DFT results

When the (110) surface of AgTeSe4 in P2/c (7.9 Å film) is calculated with optPBE-vdW, the WF is 5.12 eV. We ran DFT (r2SCAN) on the (110) face of AgHfZr in No. 107 (4.5-Å-thick slab) and found that its WF is 3.85 eV. We ran hybrid DFT (HSE06) on the (100) face of Al₅Ni₂Ta in No. 139 (7.9-Å-thick slab) and found that its WF is 4.41 eV. When the (010) face of Ba₆N₂P in No. 12 (4.1-Å-thick slab) is calculated with DFT (PBEsol), the WF is 1.91 eV. We ran r2SCAN+SOC on the (112̄0) face of CGaHfTa in No. 164 (7.9-Å-thick slab) and found that its WF is 3.47 eV. We ran DFT (PBEsol) on the (010) face of Mo₆Nb₃W in No. 11 (9.0-Å-thick slab) and found that its WF is 4.54 eV. Measurements on CW2 (phase not stated) find a work function of 4.58 eV (Richardson constant 190 A/cm2K2). When the (112̄0) face of CW₂ in No. 162 (7.8-Å-thick slab) is calculated with hybrid DFT (HSE06), the WF is 3.83 eV. We ran optPBE-vdW on the (11-20) surface of LiCeCu2P2 in P-3m1 (7.9 Å film) and found that its WF is 3.53 eV. We ran DFT (r2SCAN) on a (0001)-oriented slab of Co₃Cr (approximately 8 Å thick, with Fe on the outermost Co sites) (remark: doubtful: the cells may be in different spin or electronic states, so their differences needn't come from the stated change) and found that its WF is 5.12 eV. We ran hybrid DFT (HSE06) on the (10-10) surface of MnCuGa in P63/mmc (10.6 Å film) and found that its WF is 4.72 eV. We ran N12 on the (101̄0) face of Au₂CuNi₃Sn₆ in No. 162 (6.1-Å-thick slab) and found that its WF is 3.95 eV. When the (001) face of AlGe₂V₈ in No. 12 (16.8-Å-thick slab) is calculated with r2SCAN+D3(BJ)-ATM (remark: doubtful: a missing or small moment may come from starting with too little spin, or none), the WF is 3.68 eV. We ran DFT (PBEsol) on the (112̄0) face of Al₅AsP₃Sb in No. 160 (6.0-Å-thick slab) and found that its WF is 5.15 eV. We ran DFT (r2SCAN) on the (110) surface of Cu4Zn4Al in I4/mmm (11.0 Å film) and found that its WF is 4.44 eV. When a (010) film of LuNi (about 8 Å thick) is calculated with PBEsol+SOC, the WF is 3.76 eV. We ran vdW-DF on the (100) face of NiPtRhW in No. 119 (3.8-Å-thick slab) and found that its WF is 4.93 eV. We ran DFT (r2SCAN) on neutral tellurium on the platinum site (Te_Pt) (next to 4 Se and 2 Te) in a sheet of Pt₃Se₇TaTe (36-site supercell) (remark: doubtful) and found that its WF is 4.75 eV. When the (100) face of La₂Mg₅Sc in No. 139 (12.5-Å-thick slab) is calculated with DFT (r2SCAN) (remark: doubtful: the cell's symmetry or starting geometry may have kept it from a lower structure), the WF is 3.40 eV. When a sheet of Fe2Ga2S5 in P63/mmc (2 layers) is calculated with r2SCAN+rVV10 (remark: not the ground state), the WF is 4.19 eV. We ran r2SCAN+D3(BJ)-ATM on a sheet of Ta2Mo3S10 and found that its WF is 6.02 eV. When the (111) face of Mn₃Pt in No. 221 (8.3-Å-thick slab) is calculated with DFT (r2SCAN) (remark: doubtful), the WF is 4.73 eV. We ran DFT (PBEsol) on the (010) face of BCo₂Fe in No. 62 (13.0-Å-thick slab) and found that its WF is 4.33 eV. We ran DFT (PBEsol) on the (110) face of Ag₂Au₃ in No. 83 (18.0-Å-thick slab) and found that its WF is 4.67 eV. We ran DFT (PBEsol) on a (11-20) film of Sc4PdZnGa2 (about 9 Å thick ({110} on the underlying cubic axes), with Sn for the outermost Ga) and found that its WF is 4.16 eV. We ran r2SCAN+rVV10 on the (0001) face of Co₃Fe₄ in No. 166 (11.3-Å-thick slab) and found that its WF is 4.05 eV. We ran vdW-DF3-opt2 on a (110)-oriented slab of LaPt (approximately 13 Å thick, with Sc on the outermost La sites) and found that its WF is 4.24 eV. Experimentally, B2Hf (P6/mmm) has a work function of 3.85 eV. We ran DFT (LDA) on the (112̄0) face of AlB2-type B₂Hf (10.9-Å-thick slab) and found that its WF is 4.68 eV. We ran hybrid DFT (HSE06) on the (110) face of La₅PtZn₄ in No. 123 (7.8-Å-thick slab) and found that its WF is 3.01 eV. When the (100) face of InNi₅ in No. 65 (5.5-Å-thick slab) is calculated with DFT (r2SCAN) (remark: doubtful), the WF is 4.55 eV. When the (001) face of Co₄Ge₆Sr in No. 121 (4.3-Å-thick slab) is calculated with hybrid DFT (HSE06), the WF is 4.86 eV. When a (100)-oriented slab of CuIn₂Pd₈ (thickness ≈ 13 Å, indices referred to the ordered cell) is calculated with DFT (PBEsol), the WF is 4.46 eV. We ran hybrid DFT (HSE06) on the (010) face of Ga₅NiSc₆ in No. 65 (20.8-Å-thick slab) (remark: doubtful: the result may have an error that comes from the set-up or the analysis) and found that its WF is 3.91 eV.